Computed values

[HISS] MnB4 (manganese tetraboride), (010) surface slab, thickness ≈ 11 Å, Ga substituted for the outermost B (remark: doubtful): net magnetic moment μ = 0.19 μB per atom
[PBEsol] VMo2NbS8 in No. 8: density of electronic states g(E) within roughly 0.4 eV on either side of the Fermi level = 0.558 states/eV per atom
[PBEsol] La5SnTe4 in No. 87: B0 = 59 GPa
[BEEF-vdW] MnAu3 in I4/mmm, (100) surface, 8.0 Å film (remark: doubtful): density of electronic states g(E) within roughly 0.2 eV on either side of the Fermi level = 0.551 states/eV per atom